Relaxed structures from a DFT study of interstitial F at the C core of the Lomer edge dislocation in SiC (F-43m)

They can include metastable forms and reference structures, such as a clean host or a free molecule. Learned potentials proposed many of the starting structures, and made any amorphous part.

The defect in the dipole's cell (C280FSi280, net moment 1 μB), relaxed in r2SCAN:
561
Lattice="15.3561 -15.482 -1.5404 15.3562 15.482 1.5401 0 0 12.3218" pbc="T T T"
Si 15.347 -13.807 0
C 16.991 -12.718 0
C 13.951 -12.634 0
Si 15.748 -9.398 -0.001
Si 18.825 -9.444 -0.001
Si 12.736 -9.326 0
Si 9.727 -9.219 0
C 20.424 -8.356 -0.002
C 14.273 -8.27 -0.001
C 17.309 -8.308 -0.001
C 8.186 -8.206 0
C 11.267 -8.217 0
Si 6.65 -5.17 0
Si 9.72 -5.17 0
Si 12.722 -5.081 0
Si 15.707 -4.999 -0.002
Si 18.779 -4.968 -0.006
Si 21.905 -4.913 -0.015
Si 25.105 -4.86 0.022
C 8.185 -4.183 0
C 5.183 -4.065 0
C 11.188 -4.065 0
C 14.145 -3.912 0
C 17.181 -3.868 -0.001
C 20.276 -3.812 -0.004
C 26.765 -3.785 0.008
C 23.459 -3.707 0.007
Si 7.041 -1.043 0
Si 9.335 -1.043 0
Si 4.196 -0.677 0
Si 12.184 -0.678 0
Si 1.162 -0.576 -0.001
Si 15.225 -0.583 -0.001
Si 18.313 -0.517 -0.001
Si 28.802 -0.492 -0.005
Si 21.487 -0.383 0.005
Si 25.71 -0.278 -0.029
C 15.114 -14.89 1.543
Si 14.091 -11.555 1.544
Si 17.135 -11.628 1.542
C 18.765 -10.559 1.541
C 15.675 -10.485 1.542
C 12.682 -10.378 1.541
Si 8.185 -7.194 1.54
Si 11.265 -7.197 1.54
Si 14.276 -7.204 1.54
Si 17.309 -7.201 1.541
Si 20.413 -7.214 1.541
Si 23.531 -7.205 1.541
C 6.641 -6.185 1.54
C 9.729 -6.185 1.54
C 12.768 -6.126 1.54
C 15.772 -6.09 1.54
C 18.842 -6.086 1.54
C 21.958 -6.047 1.541
Si 8.187 -3.181 1.54
Si 5.263 -3.023 1.54
Si 11.113 -3.023 1.54
Si 14.008 -2.827 1.54
Si 17.021 -2.767 1.54
Si 20.065 -2.694 1.54
Si 23.054 -2.684 1.542
Si 27.017 -2.668 1.54
C 6.778 -2.052 1.54
C 9.598 -2.051 1.54
C 3.955 -1.758 1.54
C 12.425 -1.759 1.54
C 15.418 -1.671 1.54
C 18.451 -1.615 1.54
C 28.676 -1.59 1.54
C 21.485 -1.534 1.54
C 26.029 -1.171 1.539
Si 6.247 1.438 1.54
Si 10.133 1.437 1.54
Si 3.069 1.603 1.54
Si 13.315 1.599 1.54
Si 16.402 1.662 1.54
Si 19.427 1.751 1.54
Si 27.701 1.79 1.54
Si 22.268 2.055 1.54
Si 24.847 2.078 1.54
C 8.189 2.412 1.54
C 4.793 2.659 1.54
C 11.587 2.658 1.54
C 14.751 2.757 1.54
C 17.806 2.823 1.54
C 20.708 3.024 1.54
C 26.401 3.045 1.54
C 23.547 3.305 1.54
Si 6.619 5.949 1.54
Si 9.75 5.952 1.541
Si 12.9 6.043 1.54
Si 15.983 6.081 1.54
Si 18.995 6.151 1.54
Si 22.002 6.261 1.54
C 8.182 7.117 1.54
C 11.295 7.137 1.541
C 14.418 7.176 1.54
C 17.457 7.208 1.54
C 20.462 7.263 1.54
Si 19.003 10.401 1.54
Si 12.922 10.53 1.539
Si 16.012 10.486 1.539
C 14.537 11.62 1.541
C 17.58 11.571 1.541
F 23.886 -1.314 1.557
Si 15.339 -13.808 3.085
C 16.986 -12.719 3.083
C 13.948 -12.631 3.092
Si 15.747 -9.398 3.083
Si 18.824 -9.444 3.083
Si 12.735 -9.325 3.082
Si 9.726 -9.219 3.08
C 20.423 -8.356 3.083
C 14.272 -8.27 3.082
C 17.308 -8.308 3.083
C 8.185 -8.206 3.081
C 11.266 -8.216 3.081
Si 6.65 -5.171 3.081
Si 9.72 -5.17 3.081
Si 12.721 -5.081 3.081
Si 15.707 -4.999 3.082
Si 18.779 -4.968 3.087
Si 21.905 -4.914 3.097
Si 25.105 -4.86 3.06
C 8.185 -4.183 3.081
C 5.183 -4.065 3.081
C 11.187 -4.065 3.081
C 14.145 -3.912 3.081
C 17.18 -3.868 3.081
C 20.276 -3.812 3.084
C 26.765 -3.785 3.073
C 23.457 -3.71 3.076
Si 7.041 -1.043 3.081
Si 9.335 -1.043 3.081
Si 4.196 -0.677 3.081
Si 12.184 -0.678 3.081
Si 1.162 -0.576 3.082
Si 15.225 -0.583 3.081
Si 18.314 -0.517 3.082
Si 28.802 -0.491 3.086
Si 21.487 -0.382 3.075
Si 25.71 -0.278 3.108
C 5.91 0.379 3.081
C 10.469 0.378 3.081
C 2.824 0.521 3.082
C 13.56 0.516 3.081
C 16.64 0.576 3.082
C 19.731 0.665 3.081
C 27.431 0.739 3.115
C 22.735 1.021 3.072
C 24.401 1.055 3.076
Si 8.188 3.582 3.081
Si 4.914 3.764 3.081
Si 11.462 3.764 3.081
Si 14.601 3.851 3.081
Si 17.653 3.911 3.081
Si 20.612 4.082 3.079
Si 26.484 4.094 3.082
Si 23.545 4.272 3.079
C 6.598 4.788 3.081
C 9.776 4.79 3.081
C 12.966 4.924 3.081
C 16.064 4.988 3.081
C 19.056 5.094 3.08
C 22.014 5.255 3.08
C 25.074 5.258 3.08
Si 11.294 8.285 3.081
Si 14.41 8.286 3.081
Si 17.449 8.277 3.081
Si 20.461 8.284 3.08
C 12.869 9.406 3.081
C 15.95 9.393 3.081
C 18.958 9.355 3.081
C 9.731 9.453 3.081
Si 14.722 12.724 3.081
Si 17.726 12.657 3.081
C 16.327 13.819 3.081
C 15.081 -14.902 4.62
Si 14.087 -11.555 4.628
Si 17.131 -11.629 4.623
C 18.764 -10.56 4.623
C 15.673 -10.485 4.625
C 12.679 -10.377 4.623
Si 8.184 -7.194 4.621
Si 11.266 -7.196 4.621
Si 14.278 -7.203 4.622
Si 17.313 -7.2 4.624
Si 20.418 -7.212 4.627
Si 23.537 -7.2 4.62
C 6.64 -6.185 4.621
C 9.729 -6.185 4.621
C 12.769 -6.126 4.621
C 15.775 -6.089 4.623
C 18.848 -6.086 4.626
C 21.965 -6.047 4.631
Si 8.186 -3.179 4.621
Si 5.254 -3.022 4.621
Si 11.118 -3.022 4.621
Si 14.027 -2.826 4.621
Si 17.075 -2.764 4.621
Si 20.226 -2.676 4.619
Si 26.847 -2.659 4.612
Si 23.521 -2.52 4.601
C 6.772 -2.052 4.621
C 9.6 -2.052 4.621
C 3.938 -1.76 4.62
C 12.435 -1.761 4.621
C 15.448 -1.673 4.62
C 18.536 -1.616 4.619
C 28.55 -1.604 4.615
C 21.743 -1.489 4.615
C 25.345 -1.468 4.594
Si 6.244 1.437 4.622
Si 10.134 1.437 4.622
Si 3.064 1.602 4.622
Si 13.317 1.599 4.622
Si 16.404 1.661 4.622
Si 19.427 1.751 4.621
Si 27.696 1.793 4.641
Si 22.261 2.057 4.611
Si 24.843 2.078 4.618
C 8.188 2.412 4.622
C 4.79 2.658 4.622
C 11.588 2.658 4.621
C 14.753 2.757 4.622
C 17.807 2.824 4.622
C 20.704 3.027 4.617
C 26.396 3.048 4.625
C 23.544 3.304 4.617
Si 6.619 5.948 4.622
Si 9.75 5.952 4.621
Si 12.9 6.043 4.621
Si 15.983 6.081 4.621
Si 18.995 6.15 4.62
Si 22.002 6.261 4.62
C 8.182 7.117 4.621
C 11.295 7.137 4.621
C 14.418 7.176 4.621
C 17.457 7.208 4.621
C 20.462 7.263 4.621
Si 19.003 10.401 4.622
Si 12.922 10.531 4.622
Si 16.012 10.486 4.623
C 14.537 11.62 4.62
C 17.58 11.571 4.621
Si 15.323 -13.817 6.161
C 16.977 -12.724 6.161
C 13.925 -12.649 6.161
Si 15.75 -9.395 6.162
Si 18.827 -9.443 6.163
Si 12.735 -9.323 6.162
Si 9.724 -9.218 6.161
C 20.427 -8.354 6.165
C 14.273 -8.269 6.162
C 17.311 -8.306 6.163
C 8.184 -8.206 6.162
C 11.265 -8.216 6.162
Si 6.649 -5.169 6.161
Si 9.721 -5.169 6.161
Si 12.727 -5.079 6.161
Si 15.721 -4.994 6.161
Si 18.808 -4.953 6.162
Si 21.957 -4.874 6.161
Si 25.121 -4.865 6.156
C 8.185 -4.182 6.161
C 5.18 -4.064 6.161
C 11.191 -4.064 6.161
C 14.155 -3.911 6.161
C 17.203 -3.865 6.161
C 20.325 -3.795 6.161
C 26.755 -3.784 6.157
C 23.541 -3.679 6.151
Si 7.038 -1.043 6.161
Si 9.335 -1.042 6.161
Si 4.184 -0.679 6.161
Si 12.19 -0.679 6.161
Si 1.136 -0.582 6.161
Si 15.238 -0.585 6.161
Si 18.342 -0.52 6.161
Si 28.745 -0.511 6.16
Si 21.54 -0.372 6.159
Si 25.548 -0.366 6.154
C 5.903 0.377 6.161
C 10.472 0.377 6.161
C 2.809 0.516 6.161
C 13.567 0.514 6.161
C 16.653 0.573 6.161
C 19.751 0.664 6.16
C 27.344 0.68 6.161
C 22.727 1.053 6.159
C 24.367 1.059 6.159
Si 8.188 3.582 6.162
Si 4.912 3.764 6.162
Si 11.463 3.765 6.162
Si 14.602 3.85 6.162
Si 17.653 3.911 6.162
Si 20.61 4.083 6.159
Si 26.48 4.096 6.163
Si 23.543 4.271 6.159
C 6.598 4.788 6.162
C 9.776 4.79 6.162
C 12.966 4.925 6.162
C 16.064 4.988 6.162
C 19.055 5.095 6.16
C 22.013 5.254 6.16
C 25.07 5.259 6.161
Si 11.293 8.29 6.158
Si 14.409 8.287 6.162
Si 17.448 8.277 6.162
Si 20.46 8.284 6.162
C 12.869 9.408 6.162
C 15.95 9.393 6.162
C 18.957 9.355 6.162
C 9.734 9.467 6.152
Si 14.65 12.725 6.159
Si 17.701 12.657 6.161
C 16.282 13.814 6.159
C 15.081 -14.902 7.702
Si 14.087 -11.555 7.695
Si 17.131 -11.629 7.699
C 18.764 -10.561 7.7
C 15.672 -10.486 7.698
C 12.679 -10.377 7.699
Si 8.185 -7.194 7.702
Si 11.267 -7.195 7.701
Si 14.282 -7.201 7.701
Si 17.32 -7.195 7.701
Si 20.431 -7.201 7.701
Si 23.543 -7.197 7.701
C 6.64 -6.184 7.702
C 9.73 -6.184 7.701
C 12.771 -6.125 7.701
C 15.781 -6.087 7.701
C 18.86 -6.077 7.701
C 21.985 -6.028 7.701
Si 8.186 -3.179 7.701
Si 5.252 -3.022 7.701
Si 11.12 -3.022 7.701
Si 14.032 -2.826 7.701
Si 17.084 -2.763 7.701
Si 20.245 -2.67 7.701
Si 26.839 -2.663 7.701
Si 23.543 -2.531 7.701
C 6.771 -2.052 7.701
C 9.601 -2.052 7.701
C 3.934 -1.76 7.701
C 12.438 -1.761 7.701
C 15.454 -1.674 7.701
C 18.547 -1.617 7.701
C 28.538 -1.609 7.701
C 21.761 -1.486 7.701
C 25.323 -1.479 7.701
Si 6.24 1.436 7.701
Si 10.135 1.436 7.701
Si 3.056 1.599 7.701
Si 13.319 1.598 7.701
Si 16.409 1.659 7.701
Si 19.433 1.749 7.701
Si 27.658 1.759 7.701
Si 22.256 2.07 7.701
Si 24.837 2.075 7.701
C 8.189 2.412 7.702
C 4.787 2.657 7.702
C 11.589 2.658 7.701
C 14.755 2.757 7.701
C 17.81 2.823 7.701
C 20.701 3.033 7.701
C 26.389 3.043 7.701
C 23.543 3.308 7.701
Si 6.622 5.95 7.702
Si 9.751 5.954 7.701
Si 12.9 6.045 7.701
Si 15.983 6.081 7.702
Si 18.995 6.15 7.702
Si 22.001 6.26 7.702
C 8.186 7.12 7.701
C 11.295 7.14 7.7
C 14.418 7.177 7.702
C 17.457 7.208 7.702
C 20.462 7.262 7.702
Si 18.999 10.403 7.701
Si 12.916 10.538 7.701
Si 16.005 10.49 7.701
C 14.524 11.622 7.7
C 17.573 11.572 7.701
Si 15.339 -13.809 9.237
C 16.986 -12.72 9.239
C 13.947 -12.632 9.23
Si 15.749 -9.398 9.238
Si 18.827 -9.444 9.239
Si 12.736 -9.325 9.24
Si 9.726 -9.219 9.242
C 20.428 -8.355 9.238
C 14.274 -8.27 9.24
C 17.311 -8.308 9.238
C 8.185 -8.206 9.241
C 11.266 -8.216 9.241
Si 6.649 -5.169 9.241
Si 9.722 -5.169 9.241
Si 12.727 -5.079 9.241
Si 15.721 -4.995 9.241
Si 18.808 -4.953 9.241
Si 21.957 -4.873 9.242
Si 25.121 -4.865 9.246
C 8.185 -4.182 9.241
C 5.18 -4.064 9.242
C 11.191 -4.064 9.241
C 14.155 -3.911 9.241
C 17.203 -3.865 9.241
C 20.325 -3.795 9.241
C 26.756 -3.784 9.245
Si 7.038 -1.043 9.241
Si 9.335 -1.042 9.241
Si 4.184 -0.679 9.242
Si 12.19 -0.679 9.241
Si 1.136 -0.582 9.242
Si 15.238 -0.586 9.241
Si 18.341 -0.52 9.241
Si 28.745 -0.511 9.242
Si 21.54 -0.372 9.243
Si 25.548 -0.366 9.247
C 5.904 0.377 9.242
C 10.472 0.377 9.242
C 2.809 0.516 9.242
C 13.567 0.514 9.241
C 16.653 0.573 9.242
C 19.751 0.664 9.242
C 27.344 0.68 9.241
C 22.727 1.052 9.243
C 24.367 1.059 9.243
Si 8.189 3.582 9.241
Si 4.913 3.764 9.241
Si 11.463 3.765 9.241
Si 14.601 3.851 9.241
Si 17.653 3.911 9.241
Si 20.61 4.082 9.244
Si 26.48 4.096 9.239
Si 23.543 4.271 9.244
C 6.599 4.788 9.241
C 9.777 4.791 9.241
C 12.965 4.926 9.241
C 16.064 4.988 9.241
C 19.055 5.094 9.243
C 22.013 5.254 9.243
C 25.07 5.259 9.242
Si 11.295 8.289 9.242
Si 14.408 8.289 9.242
Si 17.447 8.279 9.242
Si 20.46 8.285 9.241
C 12.867 9.411 9.242
C 15.948 9.396 9.242
C 18.956 9.356 9.241
C 9.741 9.46 9.242
Si 14.643 12.724 9.242
Si 17.696 12.658 9.242
C 16.275 13.812 9.241
C 23.541 -3.679 9.252
C 15.114 -14.89 10.779
Si 14.091 -11.555 10.777
Si 17.135 -11.628 10.78
C 18.766 -10.559 10.78
C 15.675 -10.486 10.779
C 12.682 -10.378 10.78
Si 8.185 -7.194 10.781
Si 11.266 -7.196 10.781
Si 14.278 -7.204 10.78
Si 17.312 -7.201 10.778
Si 20.419 -7.212 10.776
Si 23.537 -7.2 10.783
C 6.641 -6.185 10.781
C 9.73 -6.185 10.781
C 12.769 -6.126 10.781
C 15.775 -6.09 10.78
C 18.848 -6.086 10.776
C 21.965 -6.046 10.772
Si 8.186 -3.179 10.782
Si 5.254 -3.022 10.782
Si 11.118 -3.022 10.782
Si 14.027 -2.826 10.782
Si 17.075 -2.765 10.782
Si 20.226 -2.676 10.783
Si 26.847 -2.659 10.79
Si 23.521 -2.52 10.802
C 6.772 -2.052 10.782
C 9.601 -2.052 10.781
C 3.938 -1.76 10.782
C 12.436 -1.76 10.782
C 15.448 -1.673 10.782
C 18.536 -1.616 10.783
C 28.55 -1.604 10.787
C 21.743 -1.488 10.787
C 25.345 -1.468 10.808
Si 6.244 1.437 10.781
Si 10.134 1.437 10.781
Si 3.064 1.601 10.78
Si 13.316 1.599 10.781
Si 16.404 1.661 10.78
Si 19.427 1.751 10.781
Si 27.696 1.793 10.761
Si 22.261 2.057 10.791
Si 24.843 2.078 10.784
C 8.189 2.412 10.781
C 4.791 2.658 10.781
C 11.588 2.658 10.781
C 14.752 2.757 10.781
C 17.807 2.824 10.781
C 20.704 3.027 10.785
C 26.396 3.047 10.777
C 23.543 3.304 10.786
Si 6.622 5.95 10.781
Si 9.751 5.954 10.782
Si 12.9 6.044 10.782
Si 15.983 6.081 10.781
Si 18.995 6.15 10.782
Si 22.002 6.261 10.782
C 8.186 7.12 10.782
C 11.295 7.139 10.783
C 14.418 7.176 10.781
C 17.457 7.208 10.781
C 20.462 7.263 10.782
Si 18.999 10.403 10.782
Si 12.916 10.538 10.782
Si 16.005 10.49 10.782
C 14.524 11.622 10.783
C 17.573 11.572 10.782
C 5.91 0.379 12.322
C 10.47 0.378 12.322
C 2.824 0.52 12.321
C 13.56 0.516 12.321
C 16.64 0.576 12.321
C 19.731 0.665 12.321
C 27.431 0.739 12.287
C 22.734 1.02 12.33
C 24.401 1.054 12.327
Si 8.189 3.582 12.322
Si 4.915 3.764 12.321
Si 11.463 3.765 12.322
Si 14.601 3.851 12.322
Si 17.653 3.911 12.322
Si 20.612 4.082 12.324
Si 26.485 4.094 12.32
Si 23.545 4.272 12.324
C 6.599 4.788 12.321
C 9.776 4.79 12.322
C 12.966 4.925 12.322
C 16.064 4.988 12.322
C 19.056 5.094 12.323
C 22.014 5.255 12.322
C 25.074 5.258 12.322
Si 11.293 8.29 12.325
Si 14.409 8.287 12.321
Si 17.448 8.277 12.321
Si 20.46 8.285 12.321
C 12.869 9.408 12.321
C 15.95 9.394 12.321
C 18.957 9.355 12.321
C 9.734 9.467 12.332
Si 14.65 12.725 12.324
Si 17.701 12.657 12.322
C 16.282 13.814 12.324
